When the gas-phase reaction Mg(Me-amd)2 + H2O → Mg(OH)(Me-amd) + HMe-amd (Me-amd: N,N'-dimethylacetamidinato) is calculated with transition-state theory on PBE0-D3(BJ) (remark: not checked against measurements; the saddle lies below the separated products; the reactants first form a complex; the barrier from the reactants' complex may be much higher), the base-10 logarithm of the per-molecule reaction rate in s⁻¹ at 200 °C and p(co-reactant) = 100 Pa is 4.1, the base-10 logarithm of the per-molecule reaction rate in s⁻¹ at 300 °C and p(co-reactant) = 100 Pa is 5.1 and the base-10 logarithm of the per-molecule reaction rate in s⁻¹ at 400 °C and p(co-reactant) = 100 Pa is 5.9.